Compound & Space group & Method & Result \\
\hline
Fe$_{2}$CuCsSe$_{3}$S & Pc & r2SCAN & largest atomic moment 3.37 μB; magnetisation 0.00 T; lead of parallel spins over the best other order -396 meV per magnetic atom \\
Fe$_{2}$MnS$_{4}$ & Pmn2$_{1}$ & r2SCAN & largest atomic moment 4.06 μB; magnetisation 0.00 T; lead of parallel spins over the best other order -459.1 meV per magnetic atom \\
Ru$_{2}$TeO$_{6}$ & P4$_{2}$/mnm & HSE06 & largest atomic moment 0.61 μB; magnetisation 0.00 T; lead of parallel spins over the best other order -27.4 meV per magnetic atom \\
InMn$_{2}$Th$_{2}$ & Cmmm & r2SCAN & largest atomic moment 3.61 μB; magnetisation 0.61 T; size of the spin polarisation at Fermi level 19 %; lead of parallel spins over the best other order 24 meV per magnetic atom \\